{"compound": "CsCl-type NiAl Σ9 (221)[1-10] symmetric tilt grain boundary with interstitial B", "system": "solute coverage 1.35 atoms/nm²", "method": "GGA-PBEsol", "remark": "not checked against measurements; a lower structure may exist", "ΔE_seg, most stable site, referenced to the like site in bulk NiAl (negative for binding) [eV]": -1.93}